[r2SCAN] Y₀.₆₅In₀.₃₅TaO₄ in P2/c, #13, random alloy: average Y–O bond length = 2.28 Å, average In–O bond length = 2.19 Å
[r²SCAN+rVV10] Cu₂InGaTe₄ (101) in I-42m, #121, a half layer of In termination above Te: mean in-plane tensile surface stress = 1.0 N/m
[r2SCAN] B2 NiAl in Pm-3m, #221, dilute Ag solute (remark: it replaces Al): solution energy at the solubility limit = 0.82 eV, volume change = 4.5 Å³ per solute atom
[HSE06] quartz-type GeO₂, hafnium–vacancy defect pair (HfGe–VGe) (remark: Hf_Ge–v_Ge(-2) can rearrange into a lower defect; Hf_Ge–v_Ge(-4) may not be converged): charge-state transition level (2−/4−) referenced to the VBM = 4.64 eV, charge-state transition level (2−/4−) under the CBM = 0.83 eV
[HSE06] CdIn4P4S in R3m, (11-20) surface, ending in CdIn4P4S over CdIn4P4S, from the bulk band edges: IP = 5.57 eV
[r²SCAN with HSE06 band edges] LiGaSi₂O₆ clinopyroxene in C2/c, #15, lithium-on-gallium antisite (LiGa) (remark: The perfect crystal gains by a distortion that a defect or a carrier set off in another calculation, so it is probably unstable at 0 K, and these numbers are for the undistorted form): charge-state transition level (−/2−) referenced to the VBM = 2.04 eV, charge-state transition level (−/2−) under the CBM = 4.47 eV
[HSE06] monoclinic ZrO₂, gallium substitutional on zirconium (GaZr) (remark: shallow levels aren't counted): lowest stable charge state = -1 e
[r2SCAN] Sc₅S₇ (101) in C2/m, #12, S termination above S, S and Sc: mean in-plane tensile surface stress = 1.3 N/m
[r2SCAN] Pd₀.₂₅₄Rh₀.₇₄₆ in Fm-3m, #225, random alloy: mean atomic volume = 14.0 Å^3/atom
[r2SCAN] Ca₂ScRuO₆ (010) in P2₁/c, #14, O termination above O and Ca, from the bulk band edges: IP = 5.89 eV
[r²SCAN with HSE06 band edges] Y₃Ga₅O₁₂ garnet, native gallium interstitial (Gaᵢ): charge-state transition level (+/0) referenced to the VBM = 5.32 eV, charge-state transition level (+/0) under the CBM = 0.03 eV
[HSE06 on a learned potential's paths] orthorhombic BaCO₃ in Pnma, #62, barium interstitial migration, ion charge: 2, path: the easiest: activation barrier for hopping = 0.53 eV
[r²SCAN with HSE06 band edges] CuPN2 in I-42d, interstitial Li, in equilibrium with the phases into which the crystal would decompose: defect formation energy at the valence band maximum (q = +1) = 2.30 eV, defect formation energy at the valence band maximum (q = 0) = 5.54 eV
[r²SCAN with HSE06 band edges] minrecordite CaZn(CO₃)₂, calcium vacancy (VCa), growth conditions giving the lowest defect formation energy: formation energy (EF = Eg/2) = 0.47 eV
[HSE06] Ba₁.₅Sr₀.₅SiO₄ in Pnma, #62, random alloy: calculated band gap Eg = 6.34 eV
[r²SCAN with HSE06 band edges] InPS₄ in I-4, #82, sulfur-on-indium antisite (SIn): ZPL position for electron capture by a center of charge 0 = 2.14 eV, reorganisation energy λ for electron capture by a centre of charge 0 = 0.71 eV, ⟨ħω⟩ (e⁻ capture, initial q = 0) = 36 meV, classical NMP barrier (e⁻ capture, initial charge state 0) = 0.72 eV, luminescence band maximum for radiative capture of an electron by the defect with charge 0 = 1.43 eV, emission FWHM at room temperature for electron capture in charge state 0 = 0.48 eV
[r²SCAN with HSE06 band edges] chalcopyrite BeGeAs₂, nickel substitutional on germanium (NiGe): N_unpaired (q = 0) = 2, N_unpaired (q = -1) = 3, N_unpaired (q = -2) = 2
[HSE06] MgZnSe₂ in P-4m2, #115, zinc-on-selenium antisite (ZnSe) (remark: further charges may be stable): E_ZPL (hole capture, initial charge +1) = 1.65 eV, lattice reorganization energy λ (h⁺ capture, initial q = +1) = 0.75 eV, peak emission energy Eem for hole capture at charge +1 (if radiative) = 0.90 eV, emission linewidth at room temperature for hole capture by the +1 charge state = 0.48 eV
[r2SCAN] Ca3Al2N4 in C2/c, (100) surface, ending in half a plane of Ca over CaN: Ca surface-atom displacement along the outward normal, referenced to the slab center = -0.16 Å
[r²SCAN with HSE06 band edges] Sc₂(SeO₃)₃ in P6₃/m, #176, magnesium substitutional on scandium (MgSc), growth conditions giving the lowest defect formation energy (remark: further charges may be stable): defect formation energy at the valence band maximum (q = 0) = 1.36 eV, defect formation energy at the valence band maximum (q = -1) = 2.92 eV
[HSE06] As₂SeS₂ (110) in P2₁/c, #14, a half layer of S termination above As, a half layer of S, As, S, As, a half layer of S and Se, from the bulk band edges: electron affinity (EA) = 4.24 eV
[r2SCAN] Cu2GaBS4 in I-4, (101) surface, ending in Cu over S and, on the other side, ending in S over B, S and Ga: averaged surface energy E_surf = 0.49 J/m^2, lowest empty surface level below the bottom of the conduction band = 0.57 eV, mean surface stress (fxx + fyy)/2 (tension positive) = 0.0 N/m
[r2SCAN] τ-MnAl (001), Mn termination above Al and, on the other side, Al termination above Mn: averaged surface energy E_surf = 2.02 J/m^2, mean surface stress (fxx + fyy)/2 (tension positive) = 0.1 N/m
[r2SCAN] AgPdAuF₆ (100) in P4₂nm, #102, F termination above 2 F, from the bulk band edges: IP = 7.27 eV
[r²SCAN+U] Ca₂W₃O₈ (22-3) in Cm, #8, WO₂ (out of Ca₂W₃O₈) termination above Ca₂W₂O₆ (out of Ca₂W₃O₈) and Ca₂W₃O₈, from the bulk band edges: electron affinity (EA) = 2.73 eV
[r²SCAN with HSE06 band edges] In₂TeO₆ in P321, #150, oxygen vacancy (VO), 6g site at (0.13, 0.59, 0.27), under growth conditions most favorable to the defect (remark: further charges may be stable): formation energy (EF = Eg/2) = 0.55 eV
[HSE06] Ba₃SnP₃ (100) in P2₁/c, #14, Ba termination above SnP, from the bulk band edges: IP = 3.20 eV
[r2SCAN] Sr2H3I in P-3m1, (10-11) surface, ending in half a plane of H over H and Sr2I, from the bulk band edges: electron affinity (EA) = 1.43 eV
[r²SCAN+U] SrMg2NiF8 in Cmmm, (110) surface, ending in half a plane of Mg over F: Mg surface-atom displacement along the outward normal, referenced to the slab center = -1.39 Å
[r²SCAN+rVV10 with HSE06 band edges] RbYS₂ in R-3m, #166, magnesium substitutional on yttrium (MgY): ZPL position for electron capture by a center of charge 0 = 2.59 eV, reorganisation energy λ for electron capture by a centre of charge 0 = 0.82 eV, ⟨ħω⟩ (e⁻ capture, initial q = 0) = 27 meV, Huang–Rhys factor (lower bound) for electron capture in the 0 charge state = 30.7, classical NMP barrier (e⁻ capture, initial charge state 0) = 0.95 eV, luminescence band maximum for radiative capture of an electron by the defect with charge 0 = 1.77 eV
[r²SCAN with HSE06 band edges] Zn₃TeS₂ in Cc, #9, sulfur vacancy (VS), 4a site, fractional coordinates 0.4, 0.26, 0.64, growth limit where the defect forms most readily: defect formation energy at the valence band maximum (q = +2) = -0.33 eV, defect formation energy at the valence band maximum (q = +1) = 1.32 eV, defect formation energy at the valence band maximum (q = 0) = 2.06 eV, defect formation energy at the valence band maximum (q = -1) = 4.13 eV, defect formation energy at the valence band maximum (q = -2) = 5.95 eV, defect formation energy at the valence band maximum (q = -3) = 9.27 eV
[r²SCAN+rVV10] UHIBr in R3m: overall nucleus-to-nucleus thickness of the 2D sheet = 4.14 Å, layer strain upon isolation from the bulk = 0.0 %, bulk interlayer spacing = 7.41 Å, shortest interatomic distance between layers = 4.02 Å